Calculated properties

Q: What does PBEsol ΔSCF on r2SCAN+rVV10 geometries give for a surface Mo atom (bonded to H and 10 Mo; level with the adsorbate-free surface's top heavy atom; one of 2 alike) beside reacted HF (split into F (on Mo) and H (on Mo)) on clean Mo(110) (surface coverage 0.89 nm⁻²) (remark: its lab check passed, but had no case like this; other products may be lower)?
A: The core-level Mo 3d5/2 binding energy (from the Fermi level, calibrated to one measured line) is 227.73 eV and the core-level Mo 3d5/2 binding-energy shift (relative to the substrate's own line) is -0.17 eV.

Task: estimate the HSE06 (partly with r2SCAN force constants) + T-matrix and Boltzmann transport result for gallium substituting for aluminum in AlSb [F-43m] (charge state 0, 1×10²⁰ defects per cm³) (remark: the same calculation in r2SCAN missed its lab check).
Answer: lattice thermal conductivity at 300 K (free paths limited by boundaries to 20 nm) 6.05 W/(m K), lattice thermal conductivity at 300 K (free paths limited by boundaries to 100 nm) 15.6 W/(m K) and lattice thermal conductivity at 300 K (free paths limited by boundaries to 1000 nm) 33.2 W/(m K)

Task: estimate the r2SCAN meta-GGA result for Al_In with added H near the a-Al2O3/a-In3GaZn2O8 interface (within non-crystalline In3GaZn2O8, 2.3 Å from interface no. 1) (remark: one site in one model; one charge is only metastable; the glass itself may hold the carrier; the same calculation in HSE06 missed its lab check).
Answer: transition level above valence band of amorphous In3GaZn2O8 (0/-1) -0.38 eV

Task: estimate the rev-vdW-DF2 result for substitutional P on the Si site 3.1 Å below the Ni-terminated δ-Ni2Si(100) surface (indexed with b < a < c) (remark: this method missed its lab check on pure metals).
Answer: segregation energy (from the like site 3.5 Å deep, negative if this site is favored) -0.07 eV